DFT results

formula & space group & functional & result \\
\hline
trigonal HgInNpI$_{6}$ & P312 & r2SCAN+U & EFG tensor eigenvalue V$_{zz}$ for In -0.96 ×10²¹ V/m²; (V$_{xx}$ − V$_{yy}$)/V$_{zz}$ at the In site 0.42; unsigned quadrupole coupling constant (QCC) of In 17.9 MHz; highest pure quadrupole resonance frequency of indium 2.95 MHz; EFG tensor eigenvalue V$_{zz}$ for I 34.1 ×10²¹ V/m²; (V$_{xx}$ − V$_{yy}$)/V$_{zz}$ at the I site 0.69 \\
Y2Ni3PtAs4 & P-4m2 & r²SCAN & EFG tensor eigenvalue V$_{zz}$ for Y -1.30 ×10²¹ V/m²; (V$_{xx}$ − V$_{yy}$)/V$_{zz}$ at the Y site 0.44 \\
tetragonal HgCdSnSe$_{4}$ & I-4 & r2SCAN+rVV10 & EFG tensor eigenvalue V$_{zz}$ for Cd 2.39 ×10²¹ V/m²; (V$_{xx}$ − V$_{yy}$)/V$_{zz}$ at the Cd site 0.00; EFG tensor eigenvalue V$_{zz}$ for Sn -2.04 ×10²¹ V/m²; (V$_{xx}$ − V$_{yy}$)/V$_{zz}$ at the Sn site 0.00; EFG tensor eigenvalue V$_{zz}$ for Se 21.9 ×10²¹ V/m²; (V$_{xx}$ − V$_{yy}$)/V$_{zz}$ at the Se site 0.69 \\
rhombohedral Ba$_{2}$In$_{15}$Bi$_{2}$ & R-3m & r²SCAN & EFG tensor eigenvalue V$_{zz}$ for Ba -0.69 ×10²¹ V/m²; (V$_{xx}$ − V$_{yy}$)/V$_{zz}$ at the Ba site 0.00; unsigned quadrupole coupling constant (QCC) of Ba 3.95 MHz; highest pure quadrupole resonance frequency of barium 1.97 MHz; EFG tensor eigenvalue V$_{zz}$ for Bi -47.7 ×10²¹ V/m²; (V$_{xx}$ − V$_{yy}$)/V$_{zz}$ at the Bi site 0.00 \\